DFT results

At the DFT-PBE level, ZrTaN$_{2}$ (P-6m2, #187) shows a formation energy from the elements of -1.36 eV/atom.
At the DFT (LDA) level, BaNCSCl (P2$_{1}$/m, #11) shows a formation energy from the elements of -1.34 eV/atom.
According to PBE+D3(BJ), Bi$_{5}$SbTe$_{9}$ (Cm, #8) has a formation energy from the elements of -0.21 eV/atom.
According to rev-vdW-DF2, Fe$_{6}$SSe$_{5}$ (Pm, #6) has a formation energy from the elements of -0.34 eV/atom.
According to MACE-MPA-0 (machine-learned potential), Pd$_{3}$PtSe$_{4}$S$_{4}$ (P-1, #2) (remark: doubtful: it relaxed to a cell whose proportions differ from the given one's by over 8%) has a formation energy from the elements of -0.28 eV/atom.
At the RPBE level, Lu$_{3}$NbO$_{7}$ (Cmcm, #63) (remark: doubtful: it includes the strain energy of another functional's geometry) shows a formation energy from the elements of -3.14 eV/atom.
At the DFT (r2SCAN) level, TaNbP2 (Imm2) shows a formation energy from the elements of -1.07 eV/atom.
At the DFT-PBEsol level, CdZnS$_{2}$ (P3m1, #156) shows a formation energy from the elements of -0.69 eV/atom.
At the DFT (LDA) level, VTiO$_{4}$ (Cmmm, #65) (remark: doubtful: it includes the strain energy of another functional's geometry) shows a formation energy from the elements of -2.99 eV/atom.
According to PET-OMat-S (machine-learned potential), YVAl$_{6}$ (I4mm, #107) has a formation energy from the elements of -0.26 eV/atom.
According to DFT-PBE, PtSeTe (P3m1, #156) (remark: doubtful: it includes the strain energy of another functional's geometry) has a formation energy from the elements of -0.31 eV/atom.
According to DFT-PBEsol, In$_{5}$AlGa$_{2}$P$_{3}$Sb$_{5}$ (Pm, #6) has a formation energy from the elements of -0.10 eV/atom.